Relaxed structures from a DFT study of Ti substituting for Si at the Σ5 (210)[001] symmetric tilt grain boundary in fluorite NiSi2

They can include metastable forms and reference structures, such as a clean host or a free molecule. Learned potentials proposed many of the starting structures, and made any amorphous part.

A slab (84 Ni, 167 Si and 1 Ti atoms), relaxed in r2SCAN with the first 42 atoms held:
252
Lattice="10.7722 0 0 5.3861 12.0437 0 0 0 38.74" pbc="T T F"
Si 4.012 5.509 17.195
Si 6.872 5.541 17.186
Si 9.374 5.605 17.165
Si 12.158 5.59 17.237
Si 12.091 11.531 17.195
Si 6.681 11.626 17.165
Si 9.465 11.612 17.237
Si 14.951 11.562 17.186
Ni 5.518 3.776 17.561
Ni 10.69 3.77 17.592
Ni 7.997 9.792 17.592
Ni 13.597 9.798 17.561
Si 9.658 1.778 18.172
Si 6.965 7.8 18.172
Si 6.601 1.78 18.279
Si 3.908 7.803 18.279
Si 2.777 2.06 18.673
Si 10.856 8.082 18.673
Si 12.164 4.05 19.293
Si 4.039 4.059 19.288
Ni 2.717 5.968 19.281
Si 9.471 10.072 19.293
Si 12.118 10.081 19.288
Ni 10.796 11.989 19.281
Si 9.286 4.133 19.361
Si 6.593 10.155 19.361
Si 6.804 3.947 19.474
Si 14.883 9.969 19.474
Ni 10.624 0.05 19.753
Ni 7.931 6.073 19.753
Si 1.223 1.742 20.458
Si 4.324 1.721 20.476
Ni 6.716 1.801 20.549
Si 9.167 1.834 20.487
Si 12.403 7.743 20.476
Ni 4.023 7.823 20.549
Si 9.302 7.764 20.458
Si 6.474 7.856 20.487
Ni 10.736 3.636 21.116
Ni 8.043 9.658 21.116
Ni 5.267 3.76 21.173
Ni 13.346 9.782 21.173
Si 9.479 1.647 6.503
Si 6.737 7.866 6.513
Si 9.172 8.081 6.747
Si 11.702 2.309 6.844
Ni 8.047 6.111 7.095
Ni 5.434 11.976 7.124
Ti 9.658 4.113 7.338
Si 6.722 4.24 7.538
Si 6.981 10.186 7.475
Si 4.197 4.11 7.601
Si 12.16 10.234 7.645
Si 14.691 10.24 7.574
Ni 9.48 10.16 7.699
Ni 12.47 4.276 7.771
Ni 2.88 2.231 8.177
Ni 8.014 2.347 8.173
Ni 10.952 8.317 8.21
Ni 5.262 8.41 8.173
Si 4.133 0.368 8.569
Si 6.67 0.517 8.615
Si 12.18 6.442 8.563
Si 3.972 6.493 8.595
Si 9.506 6.552 8.734
Si 1.421 0.56 8.774
Si 9.409 0.565 8.783
Si 6.666 6.629 8.769
Ni 5.415 4.832 9.495
Ni 10.762 4.774 9.456
Ni 8.047 10.801 9.513
Ni 13.466 10.877 9.529
Si 1.412 3.015 9.821
Si 9.48 9.037 9.839
Si 4.093 2.983 9.93
Si 6.731 2.989 9.916
Si 9.418 2.982 9.879
Si 6.695 9.006 9.889
Si 14.784 9.04 9.939
Si 12.172 9.024 9.959
Ni 5.39 1.166 10.538
Ni 8.109 7.234 10.539
Ni 13.486 7.183 10.517
Ni 10.802 1.208 10.564
Si 12.132 5.427 11.147
Si 4.045 5.429 11.166
Si 6.773 5.44 11.168
Si 9.442 5.426 11.154
Si 6.733 11.45 11.182
Si 9.443 11.445 11.162
Si 12.11 11.465 11.194
Si 14.845 11.463 11.196
Ni 8.094 3.613 11.745
Ni 2.715 3.623 11.765
Ni 5.394 9.629 11.76
Ni 10.797 9.642 11.78
Si 1.366 1.838 12.324
Si 4.053 1.805 12.308
Si 6.743 1.806 12.301
Si 9.449 1.834 12.319
Si 4.053 7.815 12.295
Si 6.756 7.843 12.315
Si 12.141 7.819 12.297
Si 9.435 7.858 12.317
Ni 2.711 0.037 12.974
Ni 8.094 0.042 12.978
Ni 5.405 6.051 12.963
Ni 10.787 6.065 12.964
Si 6.742 4.246 13.52
Si 9.448 4.263 13.517
Si 6.756 10.28 13.525
Si 14.815 10.272 13.529
Si 4.054 4.247 13.567
Si 12.134 4.262 13.559
Si 9.441 10.275 13.567
Si 12.135 10.272 13.578
Ni 5.407 2.423 14.08
Ni 10.78 2.457 14.1
Ni 13.488 8.441 14.072
Ni 8.082 8.472 14.102
Si 9.431 0.669 14.744
Si 4.066 6.667 14.747
Si 6.734 6.684 14.74
Si 6.755 0.649 14.756
Si 1.374 0.693 14.753
Si 4.039 0.672 14.782
Si 9.453 6.712 14.751
Si 12.115 6.694 14.777
Ni 8.094 4.903 15.275
Ni 5.4 10.927 15.279
Ni 2.704 4.899 15.363
Ni 10.784 10.918 15.369
Si 4.078 3.057 15.941
Si 6.771 3.056 15.857
Si 9.421 3.1 15.857
Si 4.077 9.076 15.856
Si 6.727 9.12 15.859
Si 12.159 9.074 15.94
Si 12.107 3.09 15.954
Si 9.412 9.108 15.955
Ni 2.688 1.307 16.556
Ni 8.096 1.274 16.564
Ni 5.402 7.295 16.562
Ni 10.767 7.327 16.556
Si 12.157 5.449 21.507
Si 4.002 5.647 21.487
Si 9.464 11.471 21.507
Si 12.081 11.669 21.487
Si 9.384 5.471 21.585
Si 6.691 11.493 21.585
Si 6.712 5.463 21.666
Si 14.791 11.485 21.666
Ni 2.716 1.215 22.196
Ni 10.795 7.237 22.196
Ni 8.157 1.229 22.425
Ni 5.465 7.25 22.425
Si 1.356 3.011 22.842
Si 6.722 3.005 22.783
Si 9.435 9.033 22.842
Si 14.801 9.027 22.782
Si 4.016 3.032 22.877
Si 9.463 3.026 22.934
Si 6.771 9.048 22.934
Si 12.095 9.054 22.877
Ni 8.105 4.832 23.442
Ni 2.673 4.867 23.364
Ni 5.412 10.854 23.442
Ni 10.752 10.889 23.364
Si 1.389 0.596 24.017
Si 4.038 0.62 24.006
Si 9.468 6.618 24.016
Si 12.117 6.641 24.006
Si 6.737 0.591 24.078
Si 9.473 0.591 24.109
Si 4.044 6.613 24.078
Si 6.78 6.613 24.109
Ni 5.387 2.394 24.643
Ni 13.466 8.416 24.643
Ni 10.851 2.389 24.691
Ni 8.158 8.41 24.691
Si 4.049 4.213 25.195
Si 6.74 4.181 25.232
Si 9.461 4.191 25.241
Si 12.161 4.219 25.221
Si 6.768 10.213 25.241
Si 9.468 10.241 25.221
Si 12.128 10.235 25.195
Si 14.819 10.203 25.232
Ni 10.803 6.004 25.79
Ni 8.11 12.026 25.79
Ni 5.393 5.978 25.869
Ni 13.472 12 25.869
Si 4.073 1.769 26.446
Si 12.152 7.791 26.445
Si 1.395 1.757 26.468
Si 6.737 1.776 26.458
Si 9.444 1.756 26.452
Si 4.044 7.798 26.458
Si 6.751 7.778 26.452
Si 9.474 7.779 26.468
Ni 2.747 3.577 27.004
Ni 8.096 3.551 27.009
Ni 5.403 9.572 27.009
Ni 10.826 9.599 27.003
Si 9.424 5.381 27.587
Si 12.163 5.386 27.581
Si 6.731 11.403 27.587
Si 9.47 11.408 27.581
Si 6.749 5.339 27.678
Si 4.069 5.363 27.678
Si 12.148 11.384 27.678
Si 14.828 11.361 27.677
Ni 10.785 1.12 28.191
Ni 5.409 1.159 28.22
Ni 8.092 7.142 28.191
Ni 13.488 7.181 28.22
Si 1.337 2.936 28.802
Si 9.416 8.958 28.802
Si 4.052 2.943 28.889
Si 9.452 2.913 28.853
Si 6.759 8.934 28.853
Si 12.131 8.965 28.889
Si 6.771 2.967 28.96
Si 4.078 8.989 28.96
Ni 10.788 4.751 29.221
Ni 8.095 10.773 29.221
Ni 5.402 4.742 29.411
Ni 13.482 10.764 29.411
Si 3.985 0.49 29.996
Si 6.826 0.529 30.021
Si 12.064 6.512 29.995
Si 4.133 6.551 30.021
Si 9.499 0.49 30.105
Si 6.806 6.512 30.105
Si 1.239 0.382 30.212
Si 9.318 6.404 30.211
Ni 2.582 2.253 30.549
Ni 10.661 8.275 30.549
Ni 8.193 2.323 30.627
Ni 5.5 8.345 30.626
Si 9.597 4.1 31.179
Si 12.043 4.114 31.161
Si 6.904 10.122 31.179
Si 9.35 10.136 31.161
Si 4.048 4.04 31.254
Si 12.127 10.061 31.253
Ni 2.701 5.903 31.626
Ni 10.78 11.925 31.626
Si 6.529 1.872 32.074
Si 3.836 7.893 32.074
Si 4.156 1.774 32.237
Si 12.235 7.796 32.236

A slab (84 Ni, 167 Si and 1 Ti atoms), relaxed in r2SCAN with the first 42 atoms held:
252
Lattice="10.7722 0 0 5.3861 12.0437 0 0 0 38.74" pbc="T T F"
Si 4.012 5.509 17.195
Si 6.872 5.541 17.186
Si 9.374 5.605 17.165
Si 12.158 5.59 17.237
Si 12.091 11.531 17.195
Si 6.681 11.626 17.165
Si 9.465 11.612 17.237
Si 14.951 11.562 17.186
Ni 5.518 3.776 17.561
Ni 10.69 3.77 17.592
Ni 7.997 9.792 17.592
Ni 13.597 9.798 17.561
Si 9.658 1.778 18.172
Si 6.965 7.8 18.172
Si 6.601 1.78 18.279
Si 3.908 7.803 18.279
Si 2.777 2.06 18.673
Si 10.856 8.082 18.673
Si 12.164 4.05 19.293
Si 4.039 4.059 19.288
Ni 2.717 5.968 19.281
Si 9.471 10.072 19.293
Si 12.118 10.081 19.288
Ni 10.796 11.989 19.281
Si 9.286 4.133 19.361
Si 6.593 10.155 19.361
Si 6.804 3.947 19.474
Si 14.883 9.969 19.474
Ni 10.624 0.05 19.753
Ni 7.931 6.073 19.753
Si 1.223 1.742 20.458
Si 4.324 1.721 20.476
Ni 6.716 1.801 20.549
Si 9.167 1.834 20.487
Si 12.403 7.743 20.476
Ni 4.023 7.823 20.549
Si 9.302 7.764 20.458
Si 6.474 7.856 20.487
Ni 10.736 3.636 21.116
Ni 8.043 9.658 21.116
Ni 5.267 3.76 21.173
Ni 13.346 9.782 21.173
Si 9.435 1.689 6.457
Si 0.997 2.115 6.823
Si 9.089 7.897 6.769
Ni 5.402 11.993 7.127
Ni 8.218 5.809 7.161
Si 9.795 4.038 7.433
Si 6.575 4.191 7.55
Ni 9.312 9.99 7.643
Si 12.164 10.149 7.628
Si 6.937 10.197 7.589
Si 14.709 10.197 7.565
Si 4.053 4.184 7.655
Ni 12.273 4.166 7.718
Ni 7.997 2.35 8.136
Ni 2.854 2.233 8.205
Ni 10.927 8.275 8.219
Ni 5.352 8.431 8.199
Si 4.125 0.373 8.559
Si 6.651 0.491 8.564
Si 12.219 6.415 8.56
Si 4.033 6.561 8.591
Si 6.726 6.6 8.642
Si 1.432 0.503 8.772
Si 9.382 0.556 8.759
Si 9.514 6.549 8.813
Ni 5.375 4.83 9.511
Ni 10.765 4.761 9.5
Ni 13.447 10.858 9.503
Ni 8.104 10.824 9.553
Si 9.473 9.01 9.849
Si 1.412 2.998 9.856
Si 6.726 3.01 9.894
Si 9.398 2.969 9.876
Si 6.749 9.003 9.893
Si 14.806 9.037 9.913
Si 4.082 2.97 9.951
Si 12.159 9.008 9.963
Ni 5.429 1.174 10.521
Ni 10.789 1.193 10.541
Ni 13.499 7.19 10.507
Ni 8.095 7.216 10.558
Si 12.156 5.422 11.146
Si 4.041 5.432 11.182
Si 6.753 5.444 11.157
Si 9.429 5.417 11.164
Si 6.739 11.45 11.188
Si 9.479 11.46 11.181
Si 12.113 11.451 11.188
Si 14.834 11.454 11.174
Ni 8.087 3.613 11.739
Ni 5.392 9.631 11.745
Ni 2.719 3.616 11.788
Ni 10.796 9.636 11.799
Si 1.355 1.83 12.318
Si 4.071 1.802 12.3
Si 6.755 1.803 12.297
Si 9.44 1.82 12.311
Si 4.051 7.82 12.299
Si 6.748 7.838 12.319
Si 12.152 7.822 12.298
Si 9.435 7.851 12.326
Ni 10.802 6.058 12.95
Ni 2.718 0.046 12.975
Ni 8.093 0.026 12.972
Ni 5.397 6.052 12.974
Si 6.74 4.25 13.513
Si 9.452 4.26 13.512
Si 6.758 10.282 13.518
Si 14.819 10.265 13.524
Si 4.056 4.244 13.578
Si 12.135 4.252 13.566
Si 9.441 10.277 13.575
Si 12.135 10.264 13.588
Ni 5.415 2.42 14.079
Ni 10.771 2.447 14.096
Ni 13.491 8.438 14.082
Ni 8.08 8.472 14.103
Si 9.428 0.66 14.742
Si 6.734 6.685 14.74
Si 9.458 6.711 14.74
Si 6.757 0.643 14.753
Si 1.375 0.692 14.755
Si 4.041 0.675 14.785
Si 4.065 6.664 14.755
Si 12.117 6.691 14.776
Ni 8.098 4.905 15.269
Ni 5.404 10.924 15.275
Ni 2.702 4.894 15.369
Ni 10.781 10.92 15.375
Si 4.08 3.052 15.942
Si 6.775 3.059 15.855
Si 9.42 3.099 15.857
Si 4.08 9.076 15.858
Si 6.728 9.118 15.86
Si 12.159 9.075 15.941
Si 12.102 3.085 15.953
Si 9.411 9.109 15.955
Ni 2.687 1.306 16.558
Ni 8.097 1.273 16.564
Ni 5.404 7.294 16.565
Ni 10.766 7.327 16.552
Si 12.156 5.45 21.508
Si 4.003 5.649 21.488
Si 9.463 11.472 21.506
Si 12.079 11.67 21.484
Si 9.383 5.472 21.584
Si 6.69 11.494 21.583
Si 6.712 5.465 21.666
Si 14.791 11.486 21.664
Ni 2.714 1.216 22.197
Ni 10.794 7.239 22.195
Ni 8.158 1.23 22.425
Ni 5.466 7.252 22.427
Si 1.355 3.013 22.843
Si 6.721 3.006 22.783
Si 9.432 9.032 22.845
Si 14.802 9.028 22.782
Si 4.015 3.034 22.876
Si 9.462 3.029 22.933
Si 6.771 9.049 22.937
Si 12.094 9.056 22.876
Ni 8.104 4.835 23.441
Ni 2.674 4.87 23.367
Ni 5.413 10.857 23.439
Ni 10.748 10.891 23.36
Si 1.386 0.6 24.018
Si 4.033 0.62 24.009
Si 9.469 6.62 24.015
Si 12.114 6.641 24.006
Si 6.736 0.589 24.075
Si 9.473 0.593 24.11
Si 4.048 6.613 24.081
Si 6.778 6.613 24.114
Ni 5.386 2.393 24.645
Ni 13.468 8.415 24.642
Ni 10.846 2.397 24.695
Ni 8.154 8.41 24.698
Si 4.05 4.214 25.194
Si 6.736 4.182 25.223
Si 9.452 4.194 25.243
Si 12.161 4.223 25.221
Si 6.764 10.215 25.242
Si 9.465 10.245 25.218
Si 12.124 10.236 25.19
Si 14.82 10.202 25.226
Ni 10.801 6.008 25.794
Ni 8.102 12.028 25.798
Ni 5.396 5.976 25.878
Ni 13.473 11.995 25.868
Si 4.068 1.769 26.445
Si 9.436 1.758 26.45
Si 12.151 7.795 26.437
Si 1.389 1.762 26.47
Si 6.734 1.768 26.451
Si 4.042 7.797 26.456
Si 6.759 7.778 26.46
Si 9.469 7.78 26.474
Ni 2.752 3.58 27
Ni 8.078 3.552 27.008
Ni 5.401 9.57 27.007
Ni 10.823 9.603 26.998
Si 9.427 5.37 27.578
Si 12.156 5.376 27.58
Si 6.726 11.401 27.595
Si 9.464 11.405 27.58
Si 6.727 5.332 27.695
Si 4.077 5.357 27.686
Si 12.15 11.386 27.68
Si 14.827 11.364 27.678
Ni 10.774 1.123 28.194
Ni 5.409 1.157 28.222
Ni 8.102 7.132 28.216
Ni 13.475 7.18 28.216
Si 1.338 2.926 28.797
Si 9.441 8.955 28.809
Si 4.045 2.936 28.883
Si 9.43 2.912 28.859
Si 6.749 2.967 28.928
Si 6.749 8.942 28.855
Si 12.139 8.982 28.872
Si 4.085 9.005 28.954
Ni 10.783 4.736 29.223
Ni 8.095 10.759 29.231
Ni 13.484 10.771 29.422
Ni 5.388 4.753 29.478
Si 3.985 0.473 29.983
Si 6.814 0.529 30.038
Si 12.083 6.482 30.012
Si 4.024 6.614 29.985
Si 9.48 0.513 30.11
Si 6.914 6.541 30.091
Si 1.218 0.376 30.212
Si 9.402 6.409 30.212
Ni 2.578 2.231 30.55
Ni 8.138 2.346 30.626
Ni 5.496 8.307 30.621
Ni 10.725 8.283 30.555
Si 9.587 4.104 31.189
Si 12.013 4.075 31.165
Si 6.888 10.111 31.185
Si 9.353 10.118 31.169
Si 12.107 10.102 31.247
Si 4.037 3.842 31.358
Ni 2.689 5.797 31.647
Ni 10.759 11.921 31.634
Ti 5.431 5.79 31.934
Si 6.406 1.947 32.052
Si 3.911 7.729 32.249
Si 12.315 7.799 32.241
Si 4.009 1.574 32.31

A slab (84 Ni and 168 Si atoms), relaxed in r2SCAN with the first 42 atoms held:
252
Lattice="10.7722 0 0 5.3861 12.0437 0 0 0 38.74" pbc="T T F"
Si 4.012 5.509 17.195
Si 6.872 5.541 17.186
Si 9.374 5.605 17.165
Si 12.158 5.59 17.237
Si 12.091 11.531 17.195
Si 6.681 11.626 17.165
Si 9.465 11.612 17.237
Si 14.951 11.562 17.186
Ni 5.518 3.776 17.561
Ni 10.69 3.77 17.592
Ni 7.997 9.792 17.592
Ni 13.597 9.798 17.561
Si 9.658 1.778 18.172
Si 6.965 7.8 18.172
Si 6.601 1.78 18.279
Si 3.908 7.803 18.279
Si 2.777 2.06 18.673
Si 10.856 8.082 18.673
Si 12.164 4.05 19.293
Si 4.039 4.059 19.288
Ni 2.717 5.968 19.281
Si 9.471 10.072 19.293
Si 12.118 10.081 19.288
Ni 10.796 11.989 19.281
Si 9.286 4.133 19.361
Si 6.593 10.155 19.361
Si 6.804 3.947 19.474
Si 14.883 9.969 19.474
Ni 10.624 0.05 19.753
Ni 7.931 6.073 19.753
Si 1.223 1.742 20.458
Si 4.324 1.721 20.476
Ni 6.716 1.801 20.549
Si 9.167 1.834 20.487
Si 12.403 7.743 20.476
Ni 4.023 7.823 20.549
Si 9.302 7.764 20.458
Si 6.474 7.856 20.487
Ni 10.736 3.636 21.116
Ni 8.043 9.658 21.116
Ni 5.267 3.76 21.173
Ni 13.346 9.782 21.173
Si 9.433 1.686 6.457
Si 0.994 2.113 6.822
Si 9.087 7.895 6.769
Ni 5.398 11.99 7.126
Ni 8.215 5.807 7.161
Si 9.793 4.037 7.433
Si 6.571 4.19 7.55
Ni 9.31 9.989 7.643
Si 12.16 10.148 7.628
Si 6.935 10.195 7.589
Si 14.704 10.195 7.564
Si 4.049 4.182 7.655
Ni 12.269 4.164 7.717
Ni 7.995 2.35 8.135
Ni 2.851 2.231 8.205
Ni 10.924 8.272 8.219
Ni 5.348 8.43 8.199
Si 4.123 0.371 8.558
Si 6.649 0.492 8.565
Si 12.216 6.413 8.559
Si 4.03 6.559 8.59
Si 6.723 6.599 8.642
Si 1.429 0.501 8.772
Si 9.379 0.555 8.758
Si 9.511 6.546 8.813
Ni 5.371 4.829 9.51
Ni 10.762 4.759 9.5
Ni 13.443 10.857 9.503
Ni 8.101 10.822 9.553
Si 9.47 9.009 9.85
Si 1.41 2.996 9.856
Si 6.724 3.009 9.893
Si 9.396 2.968 9.876
Si 6.746 9.001 9.893
Si 14.803 9.036 9.912
Si 4.079 2.969 9.951
Si 12.156 9.006 9.963
Ni 5.426 1.172 10.521
Ni 10.786 1.191 10.54
Ni 13.497 7.189 10.506
Ni 8.092 7.214 10.558
Si 12.154 5.421 11.146
Si 4.039 5.431 11.182
Si 6.75 5.442 11.156
Si 9.427 5.416 11.164
Si 6.737 11.449 11.188
Si 12.11 11.45 11.188
Si 9.477 11.459 11.181
Si 14.831 11.452 11.174
Ni 8.085 3.612 11.739
Ni 5.39 9.63 11.745
Ni 2.717 3.615 11.788
Ni 10.794 9.635 11.799
Si 1.353 1.829 12.317
Si 4.069 1.802 12.3
Si 6.752 1.802 12.297
Si 9.437 1.819 12.311
Si 4.049 7.819 12.298
Si 6.746 7.837 12.319
Si 9.433 7.849 12.325
Si 12.15 7.821 12.298
Ni 10.8 6.057 12.95
Ni 2.716 0.046 12.975
Ni 8.091 0.025 12.972
Ni 5.395 6.051 12.974
Si 6.738 4.249 13.513
Si 9.45 4.259 13.512
Si 6.757 10.281 13.518
Si 14.817 10.265 13.524
Si 4.055 4.243 13.578
Si 12.133 4.251 13.566
Si 9.439 10.276 13.575
Si 12.133 10.263 13.587
Ni 5.413 2.419 14.079
Ni 10.769 2.446 14.096
Ni 13.489 8.437 14.082
Ni 8.078 8.472 14.102
Si 9.426 0.66 14.742
Si 6.732 6.685 14.739
Si 9.457 6.711 14.741
Si 6.756 0.643 14.753
Si 1.374 0.692 14.755
Si 4.04 0.675 14.784
Si 4.064 6.664 14.755
Si 12.116 6.69 14.775
Ni 8.097 4.905 15.268
Ni 5.403 10.924 15.274
Ni 2.701 4.894 15.369
Ni 10.78 10.919 15.375
Si 4.08 3.052 15.942
Si 6.774 3.058 15.855
Si 9.419 3.098 15.857
Si 4.08 9.076 15.857
Si 6.727 9.118 15.86
Si 12.159 9.074 15.942
Si 12.101 3.084 15.952
Si 9.41 9.108 15.955
Ni 2.686 1.306 16.559
Ni 8.096 1.273 16.564
Ni 5.403 7.294 16.565
Ni 10.766 7.326 16.553
Si 12.158 5.448 21.507
Si 4.002 5.647 21.485
Si 9.461 11.473 21.507
Si 12.081 11.67 21.486
Si 9.381 5.471 21.586
Si 6.691 11.495 21.585
Si 6.712 5.464 21.666
Si 14.791 11.486 21.665
Ni 2.714 1.218 22.199
Ni 10.796 7.237 22.197
Ni 8.159 1.231 22.425
Ni 5.464 7.249 22.431
Si 1.353 3.013 22.845
Si 6.721 3.006 22.784
Si 9.435 9.034 22.84
Si 14.803 9.03 22.779
Si 4.017 3.033 22.878
Si 9.463 3.03 22.936
Si 6.769 9.05 22.933
Si 12.093 9.057 22.872
Ni 8.102 4.832 23.443
Ni 2.674 4.867 23.366
Ni 5.412 10.858 23.441
Ni 10.749 10.892 23.363
Si 1.386 0.603 24.018
Si 4.035 0.623 24.007
Si 9.467 6.617 24.015
Si 12.118 6.64 24.004
Si 6.736 0.594 24.076
Si 9.475 0.598 24.109
Si 4.046 6.608 24.085
Si 6.776 6.609 24.119
Ni 5.387 2.397 24.648
Ni 13.467 8.42 24.636
Ni 10.846 2.398 24.702
Ni 8.158 8.412 24.685
Si 4.047 4.212 25.198
Si 6.743 4.179 25.237
Si 12.165 4.222 25.225
Si 6.771 10.218 25.237
Si 9.462 10.248 25.216
Si 12.126 10.24 25.188
Si 14.818 10.208 25.225
Si 9.449 4.195 25.251
Ni 10.802 6.003 25.789
Ni 8.105 12.034 25.793
Ni 5.394 5.971 25.896
Ni 13.47 12.004 25.864
Si 4.043 7.801 26.44
Si 6.758 7.778 26.446
Si 12.134 7.801 26.42
Si 1.393 1.763 26.476
Si 4.075 1.77 26.45
Si 6.739 1.777 26.46
Si 9.438 1.762 26.458
Si 9.476 7.782 26.459
Ni 2.753 3.582 27.019
Ni 8.088 3.555 27.032
Ni 5.407 9.572 27.001
Ni 10.819 9.612 26.996
Si 9.434 5.377 27.596
Si 12.148 5.382 27.583
Si 6.739 11.403 27.595
Si 9.473 11.421 27.577
Si 6.73 5.328 27.719
Si 4.07 5.36 27.699
Si 12.153 11.388 27.678
Si 14.824 11.368 27.666
Ni 10.778 1.115 28.195
Ni 5.422 1.17 28.234
Ni 8.1 7.138 28.177
Ni 13.458 7.2 28.183
Si 1.335 2.924 28.804
Si 9.439 8.935 28.805
Si 6.779 8.951 28.829
Si 4.055 2.938 28.898
Si 9.448 2.909 28.873
Si 4.088 9.013 28.913
Si 12.12 8.974 28.872
Si 6.758 2.983 28.976
Ni 10.793 4.744 29.246
Ni 8.121 10.758 29.223
Ni 13.489 10.752 29.413
Ni 5.374 4.783 29.511
Si 4.047 6.67 29.916
Si 4.004 0.467 29.999
Si 6.835 0.512 30.035
Si 12.112 6.479 30.01
Si 9.489 0.494 30.105
Si 6.858 6.538 30.09
Si 1.222 0.353 30.222
Si 9.325 6.393 30.254
Ni 2.566 2.197 30.537
Ni 10.7 8.235 30.547
Ni 8.172 2.329 30.64
Ni 5.515 8.355 30.586
Si 9.605 4.094 31.212
Si 12.062 4.092 31.174
Si 12.14 10.037 31.247
Si 6.924 10.117 31.186
Si 9.37 10.098 31.16
Si 4.032 3.806 31.323
Ni 2.816 5.835 31.621
Ni 10.792 11.879 31.63
Si 5.299 5.753 32.007
Si 6.465 1.882 32.06
Si 3.907 7.897 32.148
Si 12.285 7.748 32.246
Si 4.08 1.608 32.315
